Simulation summary

When CaClO (C2/m, No. 12) is calculated with PET-MAD-S 1.6 (machine-learned potential), the G_H is 13.40 GPa, the Young's modulus (Voigt–Reuss–Hill average) is 34.31 GPa, the Hill-averaged Poisson ratio is 0.280, the aggregate compressional wave velocity V_P is 4.181 km/s, the polycrystalline shear wave velocity is 2.312 km/s and the elastic Debye temperature θ_D is 281.6 K.

We ran PET-OMat-S+D3(BJ) (machine-learned potential) on Ge2MgO5 (Cmcm, No. 63) and found that its G_H is 74.34 GPa, its Young's modulus (Voigt–Reuss–Hill average) is 194.0 GPa, its Hill-averaged Poisson ratio is 0.305, its aggregate compressional wave velocity V_P is 7.448 km/s, its polycrystalline shear wave velocity is 3.946 km/s and its elastic Debye temperature θ_D is 593.1 K.

When KAuTe2 (P4/mbm) is calculated with PET-OMat-S (machine-learned potential), the G_H is 7.96 GPa, the Young's modulus (Voigt–Reuss–Hill average) is 20.05 GPa, the elastic tensor component C11 is 16.15 GPa, the elastic tensor component C12 is 7.31 GPa, the elastic tensor component C13 is 8.42 GPa and the elastic tensor component C33 is 65.69 GPa.

When the Ti-Ru compound Ti3Ru (Cmcm, No. 63) is calculated with PET-MAD-S 1.6 (machine-learned potential), the G_H is 60.17 GPa, the Young's modulus (Voigt–Reuss–Hill average) is 158.1 GPa, the Hill-averaged Poisson ratio is 0.314, the aggregate compressional wave velocity V_P is 5.856 km/s, the polycrystalline shear wave velocity is 3.050 km/s and the elastic Debye temperature θ_D is 405.8 K.

When the Mg-Y-Pd compound Mg2YPd3 (P4/mmm, No. 123) is calculated with PET-MAD-S 1.6 (machine-learned potential), the G_H is 31.01 GPa, the Young's modulus (Voigt–Reuss–Hill average) is 82.71 GPa, the elastic tensor component C11 is 105.3 GPa, the elastic tensor component C12 is 63.30 GPa, the elastic tensor component C13 is 72.33 GPa and the elastic tensor component C33 is 124.9 GPa.

When CaAs2 (P21/m) is calculated with GGA-PBEsol, the G_H is 27.24 GPa, the Young's modulus (Voigt–Reuss–Hill average) is 69.18 GPa, the Hill-averaged Poisson ratio is 0.270, the aggregate compressional wave velocity V_P is 4.262 km/s, the polycrystalline shear wave velocity is 2.392 km/s and the elastic Debye temperature θ_D is 282.5 K.

When potassium sodium arsenide (KNa2As) (Pmmn, No. 59) is calculated with HSE03, the G_H is 10.11 GPa, the Young's modulus (Voigt–Reuss–Hill average) is 25.04 GPa, the maximum zone-centre phonon frequency ω_max of the modelled cell is 217.6 cm⁻¹, the Hill-averaged Poisson ratio is 0.239, the aggregate compressional wave velocity V_P is 3.652 km/s and the polycrystalline shear wave velocity is 2.139 km/s.

When ScZrRuZn (F-43m) is calculated with MACE-MPA-0 (machine-learned potential), the G_H is 39.62 GPa, the Young's modulus (Voigt–Reuss–Hill average) is 107.0 GPa, the elastic tensor component C11 is 169.5 GPa, the elastic tensor component C12 is 93.28 GPa, the elastic tensor component C44 is 40.65 GPa and the Hill-averaged Poisson ratio is 0.350.

We ran MACE-MPA-0 (machine-learned potential) on the Ir-Ni-Cu compound IrNiCu (P3m1, No. 156) and found that its G_H is 96.26 GPa, its Young's modulus (Voigt–Reuss–Hill average) is 252.3 GPa, its elastic tensor component C11 is 399.7 GPa, its elastic tensor component C12 is 182.1 GPa, its elastic tensor component C13 is 118.5 GPa and its elastic tensor component C33 is 368.7 GPa.

We ran r²SCAN on radium lutetium bismuth oxide (Ra2LuBiO6) (Fm-3m, No. 225) and found that its G_H is 82.04 GPa, its Young's modulus (Voigt–Reuss–Hill average) is 203.3 GPa, its Hill-averaged Poisson ratio is 0.239, its aggregate compressional wave velocity V_P is 4.973 km/s and its polycrystalline shear wave velocity is 2.912 km/s.

We ran PET-OMAD-S (machine-learned potential) on ordered Sc0.5In0.5N (Pmmn, No. 59) and found that its G_H is 106.3 GPa, its Young's modulus (Voigt–Reuss–Hill average) is 265.8 GPa, its Hill-averaged Poisson ratio is 0.250, its aggregate compressional wave velocity V_P is 6.963 km/s, its polycrystalline shear wave velocity is 4.020 km/s and its elastic Debye temperature θ_D is 582.8 K.

When Cl2I2PbSr (P-1, No. 2) is calculated with rVV10, the G_H is 7.29 GPa, the Young's modulus (Voigt–Reuss–Hill average) is 19.78 GPa, the Hill-averaged Poisson ratio is 0.356, the aggregate compressional wave velocity V_P is 2.624 km/s and the polycrystalline shear wave velocity is 1.240 km/s.

We ran PET-OMat-S (machine-learned potential) on Na2RbPS4 (I-42m) and found that its G_H is 10.12 GPa, its Young's modulus (Voigt–Reuss–Hill average) is 26.25 GPa, its elastic tensor component C11 is 45.80 GPa, its elastic tensor component C12 is 15.32 GPa, its elastic tensor component C13 is 14.06 GPa and its elastic tensor component C33 is 24.81 GPa.

We ran PET-OMat-S+D3(BJ) (machine-learned potential) on ordered Zn0.25Hg0.75S0.75Te0.25 (Pmn21, No. 31) and found that its G_H is 15.90 GPa, its Young's modulus (Voigt–Reuss–Hill average) is 43.40 GPa, its Hill-averaged Poisson ratio is 0.365, its aggregate compressional wave velocity V_P is 3.254 km/s, its polycrystalline shear wave velocity is 1.502 km/s and its elastic Debye temperature θ_D is 169.5 K.

We ran PET-MAD-S 1.6 (machine-learned potential) on RbSbTe2 (R3m, No. 160) and found that its G_H is 12.87 GPa, its Young's modulus (Voigt–Reuss–Hill average) is 32.99 GPa, its elastic tensor component C11 is 39.50 GPa, its elastic tensor component C12 is 17.13 GPa, its elastic tensor component C13 is 17.45 GPa and its elastic tensor component C33 is 43.86 GPa.

We ran Stillinger-Weber (force field) on cadmium mercury zinc telluride (Cd3HgZn2Te6) (Cm, No. 8) and found that its G_H is 19.15 GPa, its Young's modulus (Voigt–Reuss–Hill average) is 50.46 GPa, its Hill-averaged Poisson ratio is 0.317, its aggregate compressional wave velocity V_P is 3.393 km/s, its polycrystalline shear wave velocity is 1.756 km/s and its elastic Debye temperature θ_D is 184.4 K.

We ran r²SCAN on Ba2CrO6Sb (Fm-3m, No. 225) and found that its G_H is 110.8 GPa, its Young's modulus (Voigt–Reuss–Hill average) is 270.8 GPa, its maximum local spin moment is 2.579 Bohr magnetons, its Hill-averaged Poisson ratio is 0.222, its aggregate compressional wave velocity V_P is 6.702 km/s and its polycrystalline shear wave velocity is 4.008 km/s.

When the Ca-Ni-Al compound CaNi3Al2 (P6/mmm, No. 191) is calculated with LDA, the G_H is 75.17 GPa, the Young's modulus (Voigt–Reuss–Hill average) is 189.1 GPa, the elastic tensor component C11 is 209.8 GPa, the elastic tensor component C12 is 66.44 GPa, the elastic tensor component C13 is 91.41 GPa and the elastic tensor component C33 is 268.7 GPa.

We ran PET-OMAD-S (machine-learned potential) on CaMgPt2Al (I-4m2) and found that its G_H is 26.53 GPa, its Young's modulus (Voigt–Reuss–Hill average) is 72.70 GPa, its elastic tensor component C11 is 110.8 GPa, its elastic tensor component C12 is 71.55 GPa, its elastic tensor component C13 is 84.40 GPa and its elastic tensor component C33 is 162.1 GPa.

We ran SevenNet-0 (machine-learned potential) on SrMgAu2In2 (P-3m1) and found that its G_H is 7.27 GPa, its Young's modulus (Voigt–Reuss–Hill average) is 20.80 GPa, its elastic tensor component C11 is 78.28 GPa, its elastic tensor component C12 is 69.41 GPa, its elastic tensor component C13 is 35.05 GPa and its elastic tensor component C33 is 50.64 GPa.

We ran rVV10 on Ag2C2N2OS (Pm, No. 6) and found that its G_H is 3.68 GPa, its Young's modulus (Voigt–Reuss–Hill average) is 10.30 GPa, its maximum zone-centre phonon frequency ω_max of the modelled cell is 2138 cm⁻¹, its Hill-averaged Poisson ratio is 0.402, its aggregate compressional wave velocity V_P is 2.435 km/s and its polycrystalline shear wave velocity is 0.988 km/s.

We ran GGA-PBEsol on Ba2S2Te2Zr (I4/mmm, No. 139) and found that its G_H is 24.21 GPa, its Young's modulus (Voigt–Reuss–Hill average) is 62.55 GPa, its elastic tensor component C11 is 115.7 GPa, its elastic tensor component C12 is 37.08 GPa, its elastic tensor component C13 is 18.14 GPa and its elastic tensor component C33 is 83.36 GPa.

When AlB4P5 (R3m, No. 160) is calculated with PET-OMat-S (machine-learned potential), the G_H is 99.06 GPa, the Young's modulus (Voigt–Reuss–Hill average) is 234.8 GPa, the elastic tensor component C11 is 248.6 GPa, the elastic tensor component C12 is 34.46 GPa, the elastic tensor component C13 is 59.83 GPa and the elastic tensor component C33 is 329.0 GPa.

When sodium lead thallium bromide (NaPbTlBr6) (P312, No. 149) is calculated with SevenNet-l3i5+D3(BJ) (machine-learned potential), the G_H is 6.24 GPa, the Young's modulus (Voigt–Reuss–Hill average) is 17.04 GPa, the elastic tensor component C11 is 31.45 GPa, the elastic tensor component C12 is 19.67 GPa, the elastic tensor component C13 is 15.91 GPa and the elastic tensor component C33 is 26.57 GPa.

We ran PET-OMAD-S+D3(BJ) (machine-learned potential) on Al2SSe2 (I41md) and found that its G_H is 17.36 GPa, its Young's modulus (Voigt–Reuss–Hill average) is 43.57 GPa, its energy relative to the Imm2 phase is 56.26 meV per atom, its Hill-averaged Poisson ratio is 0.255, its aggregate compressional wave velocity V_P is 4.070 km/s and its polycrystalline shear wave velocity is 2.336 km/s.

When the Zn-Pd-Al compound ZnPd5Al4 (P4/mmm, No. 123) is calculated with PET-OMat-S (machine-learned potential), the G_H is 44.01 GPa, the Young's modulus (Voigt–Reuss–Hill average) is 119.9 GPa, the elastic tensor component C11 is 173.7 GPa, the elastic tensor component C12 is 133.3 GPa, the elastic tensor component C13 is 131.6 GPa and the elastic tensor component C33 is 166.5 GPa.

When barium scandium tantalum oxide (Ba2ScTaO6) (P4/mmm, No. 123) is calculated with SOGGA, the G_H is 101.3 GPa, the Young's modulus (Voigt–Reuss–Hill average) is 251.3 GPa, the elastic tensor component C11 is 284.3 GPa, the elastic tensor component C12 is 97.74 GPa and the elastic tensor component C13 is 87.40 GPa.

We ran MACE-MPA-0 (machine-learned potential) on In2NOTi6 (Fm-3m, No. 225) and found that its G_H is 69.11 GPa, its Young's modulus (Voigt–Reuss–Hill average) is 175.8 GPa, its maximum zone-centre phonon frequency ω_max of the modelled cell is 452.0 cm⁻¹, its ΔE_mix vs. Pm-3m Ti3InN and Pm-3m Ti3InO is 1.490 meV per atom, its Hill-averaged Poisson ratio is 0.272 and its aggregate compressional wave velocity V_P is 6.009 km/s.

We ran GGA-PBEsol on Cd2SiTe4 (I-42m, No. 121) and found that its G_H is 12.09 GPa, its Young's modulus (Voigt–Reuss–Hill average) is 31.31 GPa, its elastic tensor component C11 is 40.88 GPa, its elastic tensor component C12 is 13.32 GPa and its elastic tensor component C13 is 22.26 GPa.

When RuGa2 (Fddd) is calculated with r²SCAN, the G_H is 100.7 GPa, the Young's modulus (Voigt–Reuss–Hill average) is 254.7 GPa, the Hill-averaged Poisson ratio is 0.265, the aggregate compressional wave velocity V_P is 5.756 km/s and the polycrystalline shear wave velocity is 3.255 km/s.

We ran PET-OMAD-S (machine-learned potential) on hafnium tantalum boride (HfTaB4) (P6/mmm, No. 191) and found that its G_H is 197.8 GPa, its Young's modulus (Voigt–Reuss–Hill average) is 467.4 GPa, its elastic tensor component C11 is 535.8 GPa, its elastic tensor component C12 is 74.45 GPa, its elastic tensor component C13 is 162.7 GPa and its elastic tensor component C33 is 345.9 GPa.

When RbKO (F-43m) is calculated with GGA-PBEsol, the G_H is 10.12 GPa, the Young's modulus (Voigt–Reuss–Hill average) is 27.17 GPa, the elastic tensor component C11 is 64.07 GPa, the elastic tensor component C12 is 11.16 GPa and the elastic tensor component C44 is 4.61 GPa.